1. reaction Ru(hfac)2(CO)2* → Ru(hfac)2(CO)* + CO* on Ru(0001) precovered with 3.8 NH per nm², 1.59 nm² cell, hfac: hexafluoroacetylacetonate: rev-vdW-DF2 Ru-C distance in the transition state (breaking bond) 2.41 Å, magnitude of the transition state's imaginary frequency (rigid slab) 54 cm-1, net Bader charge on the adsorbate in the transition state -1.72 e, zero-point correction to the forward barrier 0.00 eV